Computed values

V<sub>4</sub>InAlC<sub>2</sub> [P-6m2, hexagonal] by DFT (LDA) => enthalpy of formation -0.51 eV atom⁻¹
IrSn2 [I4/mcm] by MACE-MPA-0 (machine-learned potential) => enthalpy of formation -0.23 eV atom⁻¹
Pt<sub>2</sub>NiAgGa<sub>4</sub> [Pm, monoclinic] by DFT-PBEsol => enthalpy of formation -0.39 eV atom⁻¹
Ag<sub>4</sub>S<sub>3</sub> [I4<sub>1</sub>/amd, tetragonal] by SOGGA (remark: doubtful: it includes the strain energy of another functional's geometry) => enthalpy of formation 0.10 eV atom⁻¹
HfZrZn4 [Immm] by MACE-MPA-0 (machine-learned potential) => enthalpy of formation -0.26 eV atom⁻¹
B<sub>6</sub>Bi [R-3m, rhombohedral] by PET-OMAD-S (machine-learned potential) => enthalpy of formation 0.16 eV atom⁻¹
NbC [Immm, orthorhombic] by PET-OMat-S (machine-learned potential) => enthalpy of formation -0.52 eV atom⁻¹ [lab value: NbC (cubic face-centered, Fm-3m): formation enthalpy = -33.7 kcal/mol]
HfTiZrS3Se3 [R3] by HSE06+D3(BJ) (remark: doubtful: it includes the strain energy of another functional's geometry) => enthalpy of formation -1.58 eV atom⁻¹